formula; system; functional; remark; (0/-1) charge transition level above the a-InGa₃Zn₂O₈ VBM [eV]
near-interface N_O in an a-HfO₂/a-InGa₃Zn₂O₈ stack; site in the amorphous InGa₃Zn₂O₈ film, 0.6 Å off interface 1, bonds to 1 gallium, 1 hafnium and 1 zinc; HISS; "one site in one model; a metastable level in HSE06; the glass itself may hold the carrier; the same calculation in HSE06 missed its lab check"; 3.11